When COTe in #160 (P = 0.5 GPa) is calculated with optB88-vdW, the direction-averaged hole mass m_h (harmonic mean) is 1.346 m_e.
When Cu2B2S3Se in C2 (C2 order with 42% unlike pairs) is calculated with DFT (PBEsol), the direction-averaged hole mass m_h (harmonic mean) is 0.633 m_e and the relative energy taking the C2 atomic ordering with 50% unlike-species pairs as zero is 1.555 meV/atom.
When Cd2Zn4S3Se3 in #156 is calculated with DFT (PBEsol), the direction-averaged hole mass m_h (harmonic mean) is 0.316 m_e, the Voigt–Reuss–Hill shear modulus is 24.40 GPa, the isotropic Young's modulus in the Voigt–Reuss–Hill (VRH) scheme is 64.97 GPa, the elastic constant C11 is 95.24 GPa and the elastic constant C12 is 47.77 GPa.
We ran optPBE-vdW on C6H4ClN3 in #2 (remark: doubtful) and found that its direction-averaged hole mass m_h (harmonic mean) is 4.312 m_e.
When hafnium(IV) oxide in #60 is calculated with GLLB-SC (remark: doubtful), the direction-averaged hole mass m_h (harmonic mean) is 2.888 m_e.
When KAg3ZrSe2S2 in #35 (+3% equibiaxial strain in (001), other strain components zero) is calculated with GLLB-SC, the direction-averaged hole mass m_h (harmonic mean) is 0.962 m_e.
We ran DFT (PBEsol) on CdZrN2 in I41/amd and found that its direction-averaged hole mass m_h (harmonic mean) is 0.569 m_e, its Voigt–Reuss–Hill shear modulus is 84.14 GPa, its isotropic Young's modulus in the Voigt–Reuss–Hill (VRH) scheme is 218.8 GPa, its elastic constant C11 is 335.2 GPa and its elastic constant C12 is 168.4 GPa.
When Zn3SeTe2 in #21 (biaxially strained by -1.5% in the (001) plane) is calculated with DFT (PBEsol), the direction-averaged hole mass m_h (harmonic mean) is 0.298 m_e, the strain energy is 3.568 meV/atom and the average in-plane stress (σ_xx + σ_yy)/2 (tensile > 0) is -1.475 GPa.